Calculated properties

compound, symmetry, functional, remark, highest phonon wavenumber at q = 0 (without LO–TO splitting) [cm^-1]
AgCuBr6, No. 149, DFT (r2SCAN), without LO-TO splitting, 178